When SrLa2Cr2O7 in I4/mmm is calculated with PBE+U, the ΔEf is -3.17 eV/atom.
We ran DFT (PBE) on CPbSnTi in No. 156 and found that its ΔEf is 0.80 eV/atom.
When PbSb2Te4 in No. 119 is calculated with DFT (PBEsol), the ΔEf is -0.07 eV/atom.
When Si3C2Ge in I-4m2 is calculated with DFT (PBEsol), the ΔEf is 0.15 eV/atom.
We ran MACE-MPA-0 (machine-learned potential) on Al5BN6 in No. 156 and found that its ΔEf is -1.23 eV/atom.
When FeCoAs2O8 in C2 is calculated with PBE+U, the ΔEf is -1.55 eV/atom.
We ran DFT (PBEsol) on the calcium cadmium arsenide Ca2Cd3As3 in No. 99 and found that its ΔEf is -0.42 eV/atom.
When ClH2Lu in No. 191 is calculated with PET-OMAD-S (machine-learned potential), the ΔEf is -0.96 eV/atom.
We ran DFT (PBE) on the barium bismuth niobium oxide Ba2BiNbO6 in No. 25 (remark: doubtful: it includes the strain energy of another functional's geometry) and found that its ΔEf is -2.52 eV/atom.
When ClGePYb in No. 160 is calculated with rev-vdW-DF2, the ΔEf is -1.28 eV/atom.
We ran WC on MgHgSeTe in Pmm2 (remark: doubtful: it includes the strain energy of another functional's geometry) and found that its ΔEf is -0.57 eV/atom.
When the barium lead titanium oxide BaPbTi2O6 in No. 25 is calculated with r2SCAN meta-GGA, the ΔEf is -3.00 eV/atom.